Calculated properties

DFT (PBEsol) run on (10-10) SrAu4CuGa2 surface (space group R-3m), film 5.1 angstroms in thickness finished: surface energy = 0.77 J/m2
DFT (PBEsol) run on (110) Nb2CrRu surface (space group P4/mmm), film 8.7 angstroms in thickness finished: surface energy = 2.87 J/m2
BLYP run on Pb5SSe3Te (space group I4mm), (100) surface, 6.5 Å film (remark: doubtful: it includes the strain energy of another functional's geometry) finished: surface energy = 0.27 J/m2
SevenNet-0 (machine-learned potential) run on (010) NbW4Mo surface (space group Cmm2), film 13.4 angstroms in thickness finished: surface energy = 2.93 J/m2
DFT (PBEsol) run on Ba5P4 (space group Cmce), (001) surface, 16.7 Å film (remark: doubtful: this method may have relaxed the cell to another structure than the given one) finished: surface energy = 0.43 J/m2
DFT (r2SCAN) run on (10-10) Mg3Sc3Pd2Au surface (space group P-62m), film 18.7 angstroms in thickness finished: surface energy = 1.24 J/m2
DFT (PBEsol) run on (11-20) ZnSn2Bi surface (space group R3m), film 6.5 angstroms in thickness finished: surface energy = 0.45 J/m2
DFT (r2SCAN) run on (100) Pt8Ge surface (space group I4/mmm), film 16.5 angstroms in thickness finished: surface energy = 1.56 J/m2
r2SCAN+D3(BJ) run on HfNbIn (space group I4mm), (110) surface, 7.5 Å film finished: surface energy = 2.07 J/m2
HISS run on (11-20) CaSn2Te3 surface (space group P-3m1), film 6.7 angstroms in thickness (remark: doubtful: it includes the strain energy of another functional's geometry) finished: surface energy = 0.50 J/m2
hybrid DFT (HSE06) run on L12 Pt3Ag (space group Pm-3m), (311) surface, 7.1 Å film (remark: doubtful: it includes the strain energy of another functional's geometry) finished: surface energy = 1.73 J/m2
DFT (PBEsol) run on (100) Sr2Ag surface (space group Pnma), film 8.8 angstroms in thickness finished: surface energy = 0.49 J/m2
DFT-LDA run on (11-20) MgScCu2Ga2 surface (space group P-3m1), film 4.2 angstroms in thickness (remark: doubtful: it includes the strain energy of another functional's geometry) finished: surface energy = 1.48 J/m2
DFT (r2SCAN) run on (10-10) TaReSi surface (space group P-62m), film 11.8 angstroms in thickness finished: surface energy = 2.62 J/m2
DFT-LDA run on (010) Hf2NiGe2 surface (space group C2/m), film 5.9 angstroms in thickness (remark: doubtful: it includes the strain energy of another functional's geometry) finished: surface energy = 2.55 J/m2
MACE-MPA-0 (machine-learned potential) run on SrLaCu2Sb2 (space group P-3m1), (11-20) surface, 6.6 Å film finished: surface energy = 0.81 J/m2